First-principles data

Calculations on a surface N atom (bonded to 2 H and 2 Si; donating an H bond to F, donating 2 H bonds to O; 1.3 Å below the adsorbate-free surface's top heavy atom) beside intact adsorbed MoF6 on β-Si3N4(0001) termination carrying 6.0 OH + 6.0 NH per nm² (surface coverage 0.67 nm⁻²) with r²SCAN on r²SCAN+rVV10 geometries (remark: the surface is metastable, as it has a lower form; a bond of the surface opens) yield a Bader charge on N in the ground state of -1.79 e and a final-state partial charge on N from Bader analysis, including the charge of the core hole of -1.58 e.

With r²SCAN on r²SCAN+rVV10 geometries, we obtain for a surface N atom (bonded to 5 Ti, and to W of the adsorbate; 0.1 Å below the adsorbate-free surface's top heavy atom) beside the adsorbed product of the step WF5* → WF4* + F* (earlier: WF6 dissociates at its bond to F) on bare TiN(100) (coverage 0.86 per nm²) (remark: the product may have lower forms) a Bader charge on N in the ground state of -1.64 e and a final-state partial charge on N from Bader analysis, including the charge of the core hole of -1.41 e.